First-principles data

r2SCAN meta-GGA run on ThPdGa5(112) surface (space group P4/mmm, #123) (remark: on (112), with the saddle 0.45 eV below the gas) finished: dissociative adsorption barrier of gas-phase H2S (r2SCAN) = 0.00 eV
HSE06 hybrid DFT run on Ga2Te3 (space group Cc, #9) finished: calculated Eg (direct) = 1.33 eV, bandgap calculated with spin–orbit coupling (SOC) = 1.07 eV [observed: Ga2Te3 (F-43m): band gap = 1.3 eV]
r2SCAN meta-GGA run on delta1-MoN finished: magnetization M = 0.00 μ_B/atom
r2SCAN meta-GGA run on Zn6VO4(PO4)3(110) surface (space group P1, #1) finished: E_surf = 0.63 J/m²
r²SCAN+D4 run on TaMoS4 (space group Pm) finished: ΔEf = -1.10 eV per atom
r2SCAN meta-GGA run on GaZr4N3 (space group P63/mmc) finished: elongation of the Wulff shape = 1.3, Wulff shape flatness = 1, area fraction of the dominant facet family in the Wulff shape = 38 %, mean specific surface energy of the Wulff polyhedron = 1.917 J/m², nanoparticle formation energy (size 5 nm) = -1.396 eV per atom, degree of sphericity of the equilibrium crystal habit = 0.93
r²SCAN+rVV10 run on Cu2TeCl2 (space group R3, #146) finished: K0 = 26 GPa
r²SCAN+rVV10 run on Hf2NbC3 (space group P-3m1, #164) finished: elongation of the Wulff shape = 1, Wulff shape flatness = 1, area fraction of the dominant facet family in the Wulff shape = 100 %, mean specific surface energy of the Wulff polyhedron = 1.99 J/m², nanoparticle formation energy (size 5 nm) = -0.768 eV per atom, degree of sphericity of the equilibrium crystal habit = 0.81